Simulation summary

Task: estimate the DFT-LDA result for a neutral Ga antisite on the S site (site 2 of 4) in Ga<sub>5</sub>Al<sub>3</sub>Se<sub>4</sub>S<sub>4</sub> [P3m1] (simulation box of 48 atoms).
Answer: net spin magnetic moment per cell 0.932 μ_B and highest spin magnetic moment among all atomic sites 0.110 μ_B

Q: What does DFT-LDA give for a neutral Nb vacancy in LaGe2NbO8 [I-4] (60-atom cell)?
A: The net spin magnetic moment per cell is 3.001 μ_B and the highest spin magnetic moment among all atomic sites is 0.362 μ_B.